Simulation summary

Compound & Space group & System & Method & E$_{surf}$ [J/m2] \\
\hline
(11$\bar{2}$0) Na$_{5}$HCl$_{4}$ surface & R$\bar{3}$m & thickness t = 7.8 Å & GGA-PBEsol & 0.3 \\